Calculated properties

Within PET-MAD-S 1.6 (machine-learned potential), Ga5N4P (#44) is found to have a lowest optical phonon at the zone centre (negative if imaginary) of 112.1 cm⁻¹.